DFT results

1. Al5Cl9 (space group R-3c), at 6 GPa: DFT-PBEsol atomic volume 19.4 Å³ per atom
2. GeSSe, sheet, -3% biaxial strain in its plane: MACE-MPA-0 (machine-learned potential) min. optical phonon freq. at Γ (imag. as negative) 132.1 cm^-1